Q: What does EAM (force field) give for B11 TiAg (P4/nmm) (+1.5% biaxial strain in the (001) plane)?
A: The energy relative to the unstrained cell is 1.595 meV/atom and the mean in-plane stress, positive in tension is 0.855 GPa.

Task: estimate the PBEsol result for ordered AlP0.75Sb0.25 (R3m) (remark: without LO-TO splitting).
Answer: highest zone-center phonon frequency 438 cm-1

Task: estimate the PBEsol result for Co2Ni3Cu2 (Cm) (under uniaxial strain of +1.6% in the [001] direction, other dimensions fixed).
Answer: mean distance to the nearest neighbour 2.442 Å, shortest distance from Cu to its first shell of neighbours 2.456 Å and longest distance from Cu to its first shell of neighbours 2.586 Å

Task: estimate the PBE result for Mg3Zn3SSe5 (Cm) (ε_biax = +2.25% in the (001) plane, all other strains zero).
Answer: calculated band gap 1.4 eV